Simulation summary

| Crystal | Symmetry | Theory | Remark | Result |
|---|---|---|---|---|
| InNa2SbI5Br | P1 | GGA-PBEsol | - | directional harmonic mean hole mass ⟨1/m_h*⟩⁻¹ 0.248 m0; G_VRH 4.74 GPa; isotropic Young's modulus in the Voigt–Reuss–Hill (VRH) scheme 12.86 GPa; max. Γ phonon freq. (computed cell) 155.0 cm-1; alloy formation enthalpy from the R3 parent compounds Na2InSbI6 and Na2InSbBr6 3.931 meV per atom; Poisson's ratio (Voigt–Reuss–Hill average) 0.356 |
| ordered Cd0.25Zn0.75Se0.75Te0.25 | P3m1 | MN15-L | - | directional harmonic mean hole mass ⟨1/m_h*⟩⁻¹ 0.316 m0 |
| Na2MgZnB2N4 | C222 | TM | - | directional harmonic mean hole mass ⟨1/m_h*⟩⁻¹ 1.264 m0 |
| SnRb2H6 | Fm-3m | MGGAC | - | directional harmonic mean hole mass ⟨1/m_h*⟩⁻¹ 1.188 m0 |
| InSeO3F | P21/m | N12 | - | directional harmonic mean hole mass ⟨1/m_h*⟩⁻¹ 1.643 m0 |
| Al2MgGeO6 | R3 | r2SCAN+D3(BJ)-ATM | - | directional harmonic mean hole mass ⟨1/m_h*⟩⁻¹ 2.152 m0 |
| CdPb2S2Se | P-3m1 | GGA-PBEsol | - | directional harmonic mean hole mass ⟨1/m_h*⟩⁻¹ 0.486 m0; G_VRH 24.78 GPa; isotropic Young's modulus in the Voigt–Reuss–Hill (VRH) scheme 65.90 GPa; C11 92.66 GPa; C12 50.57 GPa |
| LiRb2OCl | P4/mmm | GGA-PBEsol | doubtful | directional harmonic mean hole mass ⟨1/m_h*⟩⁻¹ 1.514 m0 |
| As2OSe2 | C2/m | rVV10 | doubtful | directional harmonic mean hole mass ⟨1/m_h*⟩⁻¹ 0.692 m0 |
| CoSrS2O8 | C2/m | LDA+U | doubtful | directional harmonic mean hole mass ⟨1/m_h*⟩⁻¹ 4.234 m0 |
| BiIrTi | F-43m | GGA-PBEsol | - | directional harmonic mean hole mass ⟨1/m_h*⟩⁻¹ 0.378 m0; G_VRH 49.41 GPa; isotropic Young's modulus in the Voigt–Reuss–Hill (VRH) scheme 133.8 GPa; C11 221.2 GPa; C12 117.7 GPa |
| GaAlSe5 | I-4 | GGA-PBEsol | doubtful | directional harmonic mean hole mass ⟨1/m_h*⟩⁻¹ 0.556 m0 |
| ordered ZnGeP0.5As1.5 | C2 | r²SCAN | - | directional harmonic mean hole mass ⟨1/m_h*⟩⁻¹ 0.137 m0; max. Γ phonon freq. (computed cell) 359.0 cm-1 |
| CdAg2GeSe4 | I-4 | r2SCAN+D3(BJ)-ATM | - | directional harmonic mean hole mass ⟨1/m_h*⟩⁻¹ 0.251 m0 |
| Ti2Ge3C5 | P3m1 | GGA-PBEsol | - | directional harmonic mean hole mass ⟨1/m_h*⟩⁻¹ 0.507 m0; G_VRH 88.83 GPa; isotropic Young's modulus in the Voigt–Reuss–Hill (VRH) scheme 228.2 GPa; C11 324.5 GPa; C12 103.0 GPa |
| AlRbS2 | C2/c | r2SCAN-L | - | directional harmonic mean hole mass ⟨1/m_h*⟩⁻¹ 1.744 m0 |
| RhCsTe2 | R-3m | GGA-PBEsol | - | directional harmonic mean hole mass ⟨1/m_h*⟩⁻¹ 0.249 m0; G_VRH 24.52 GPa; isotropic Young's modulus in the Voigt–Reuss–Hill (VRH) scheme 62.47 GPa; C11 99.11 GPa; C12 31.42 GPa |
| ordered Cd0.25Zn0.75Se0.25Te0.75 | R3m | BEEF-vdW | - | directional harmonic mean hole mass ⟨1/m_h*⟩⁻¹ 0.170 m0 |
| InCd2NaS4 | I-42m | HLE16 | - | directional harmonic mean hole mass ⟨1/m_h*⟩⁻¹ 0.905 m0 |
| Al5ScN6 | P-4m2 | TASK | - | directional harmonic mean hole mass ⟨1/m_h*⟩⁻¹ 1.261 m0 |
| ScGa2AlO6 | R-3 | GGA-PBEsol | doubtful | directional harmonic mean hole mass ⟨1/m_h*⟩⁻¹ 2.382 m0 |
| K6Au2IBr3 | C2 | GGA-PBEsol | doubtful | directional harmonic mean hole mass ⟨1/m_h*⟩⁻¹ 3.311 m0 |
| ordered Cs0.5K0.5AgTe | P-3m1 | LDA | - | directional harmonic mean hole mass ⟨1/m_h*⟩⁻¹ 0.100 m0 |
| Zr2HfS6 | C2/m | LDA | - | directional harmonic mean hole mass ⟨1/m_h*⟩⁻¹ 0.739 m0 |